DFT results

Q: What does PET-OMat-S (machine-learned potential) give for CsRbK2Ca4Sb4 (space group I4mm)?
A: The shear modulus (Hill average) is 8.60 GPa, the Young's modulus (Hill average) is 22.25 GPa, the highest zone-centre vibration of the computed cell is 218.0 cm⁻¹, the energy of mixing from RbKCa2Sb2 and CsKCa2Sb2 in the P4mm structure is 0.400 meV/atom, the Poisson's ratio (Hill average) is 0.294 and the longitudinal speed of sound in a polycrystal is 3.052 km/s.

Task: estimate the PET-OMat-S (machine-learned potential) result for Y4Co4InGa (space group P4/m).
Answer: shear modulus (Hill average) 34.52 GPa, Young's modulus (Hill average) 90.84 GPa, highest zone-centre vibration of the computed cell 242.2 cm⁻¹, energy of mixing from Y2Co2In and Y2Co2Ga in the P4/mbm structure 0.485 meV/atom, Poisson's ratio (Hill average) 0.316 and longitudinal speed of sound in a polycrystal 4.378 km/s